Calculated properties

crystal, case, method, remark, result
bare InP (110) substrate, "C atom (bonded to 3 H and N; one of 4 alike) of intact adsorbed SiMe2(NMe2)2, coverage 0.68 per nm²", r2SCAN+rVV10, -, shortest C-H bond distance 1.09 Å; max. C-H bond distance 1.10 Å; length of the C–N bond 1.45 Å; height z (z = 0 at the top heavy atom of the adsorbate-free surface) 3.7 Å
amorphous InGaZnO4 with 6.9 OH per nm², "C atom (bonded to 2 H and 2 C) of intact adsorbed (3-dimethylaminopropyl)dimethylindium, coverage 0.86 per nm²", r2SCAN+rVV10, "one small patch, and a learned potential made the glass; the surface is metastable, as it has a lower form; partly dissociated, with a bond stretched by over 18%; a bond of the surface opens", shortest C-H bond distance 1.09 Å; max. C-H bond distance 1.10 Å; minimum C–C bond length 1.53 Å; upper end of the C–C bond-length range 1.54 Å; height z (z = 0 at the top heavy atom of the adsorbate-free surface) 2.2 Å
"Si(100)-(2×1), with one F on each dimer atom", "C atom (bonded to 3 H and N; C-N 1.47 Å; one of 2 alike) of intact adsorbed ZrCp(NMe2)3, coverage 0.85 per nm²", r2SCAN+rVV10, "at best metastable, as a reacted form is lower", shortest C-H bond distance 1.08 Å; max. C-H bond distance 1.10 Å; height z (z = 0 at the top heavy atom of the adsorbate-free surface) 0.1 Å
"hydroxylated monoclinic HfO₂(1̄11) surface (2.3 terminal OH/nm², 2.3 bridging OH/nm²)", "C atom (bonded to 3 H and N; one of 4 alike) of intact adsorbed Mo(NtBu)2(NMe2)2, coverage 0.57 per nm²", r2SCAN+rVV10, -, shortest C-H bond distance 1.08 Å; max. C-H bond distance 1.10 Å; length of the C–N bond 1.46 Å; height z (z = 0 at the top heavy atom of the adsorbate-free surface) 1.2 Å
low-cristobalite SiO₂ (101) facet terminated by single silanols at 4.9/nm², "C atom (in C4H12N2P; bonded to 3 H and N; one of 4 alike) of the adsorbed product of the step O-H* + P(NMe2)3 → O-P(NMe2)2* + HNMe2, coverage 0.61 per nm²", r2SCAN+rVV10, the product may have lower forms, shortest C-H bond distance 1.09 Å; max. C-H bond distance 1.10 Å; length of the C–N bond 1.46 Å; height z (z = 0 at the top heavy atom of the adsorbate-free surface) 2.0 Å
pristine β-Si₃N₄(0001), "C atom (bonded to 3 H and Si, and to Si of the surface) of intact adsorbed SiMe4, coverage 0.67 per nm²", r2SCAN+rVV10, "the surface is metastable, as it has a lower form; at best metastable, as a reacted form is lower", shortest C-H bond distance 1.09 Å; max. C-H bond distance 1.12 Å; length of the C–Si bond 1.98 Å; C–Si bond length to the surface 2.01 Å; height z (z = 0 at the top heavy atom of the adsorbate-free surface) 1.4 Å
bare rutile-phase TiO₂ (110) substrate, "C atom (in C6H18HfN3; bonded to 3 H and N; one of 6 alike) of reacted Hf(NMe2)4 (split into C6H18HfN3 (on O and Ti) and C2H6N (on Ti)), coverage 0.87 per nm²", r2SCAN+rVV10, other products may be lower, shortest C-H bond distance 1.08 Å; max. C-H bond distance 1.10 Å; length of the C–N bond 1.47 Å; height z (z = 0 at the top heavy atom of the adsorbate-free surface) 1.5 Å